- orthorhombic CrPuO3 (Pnma), (1 0 0) face, terminated by 2 O over Pu: DFT (r2SCAN) perpendicular relaxation of the outermost oxygen atoms away from the slab's central plane -0.19 Å
- CsNO2 (P3121), F on O's site: r2SCAN with HSE06 band edges (remark: further charges may be stable) (+1/0) defect level above the top of the valence band 0.94 eV, (+1/0) defect level below the bottom of the conduction band 3.36 eV
- Heusler Pd2HfSn, Hf/Pd site exchange, charge: 0: DFT (r2SCAN) formation energy of a close antisite pair 1.73 eV
- monoclinic ordered Hf0.5Zr0.5O2 (Pc), defect pair of Hf-site Si and Hf-site W, chemically ordered alloy: DFT (r2SCAN) (+3/+2) defect level above the top of the valence band -0.03 eV, (+2/+1) defect level above the top of the valence band 2.68 eV, (+1/0) defect level above the top of the valence band 3.17 eV, (0/-1) defect level above the top of the valence band 3.67 eV
- rhombohedral LaOF (R-3m), interstitial F: hybrid DFT (HSE06) (+1/-1) defect level above the top of the valence band 1.44 eV, (+1/-1) defect level below the bottom of the conduction band 4.41 eV
- hexagonal BaHfSi3O9 (P-6c2), Hf/Si site exchange, charge: 0: DFT (r2SCAN) formation energy of a close antisite pair 3.14 eV
- Mg2CdZnS4 (I-42m), Al on Mg's site: r2SCAN with HSE06 band edges (+1/0) defect level above the top of the valence band 3.40 eV, (+1/0) defect level below the bottom of the conduction band 0.06 eV
- tetragonal ordered Ba0.5Ca1.5Zn (P4mm), (1 0 1) face, terminated by Zn over Zn and BaCa and, on the other side, terminated by Ca over Ca and BaCa: DFT (r2SCAN) γ_avg 0.68 J/m², half the trace of the mean surface stress tensor (tensile positive) -0.3 N/m
- Mg2TaN3 (C2/m), interstitial Mg: r2SCAN with HSE06 band edges (remark: further charges may be stable) (+2/+1) defect level above the top of the valence band 2.12 eV, (+2/+1) defect level below the bottom of the conduction band 0.01 eV, (+1/0) defect level above the top of the valence band 2.13 eV, (+1/0) defect level below the bottom of the conduction band 0.00 eV
- tetragonal LaCuAl3 (I4mm), (1 0 1) face, terminated by La over Al and Al: DFT (r2SCAN) electron work function 2.24 eV
- orthorhombic LuNiGa4 (Cmcm), (0 1 0) face, terminated by a half-occupied layer of Ga over Ga: DFT (r2SCAN) electron work function 4.38 eV
- corundum (Al2O3), defect pair of Al-site C and a H interstitial defect: hybrid DFT (HSE06) (remark: C_Al–H_i(-2) has rearranged away from the named sites) metastable (-1/-2) defect level above the top of the valence band 5.65 eV, metastable (-1/-2) defect level below the bottom of the conduction band 2.46 eV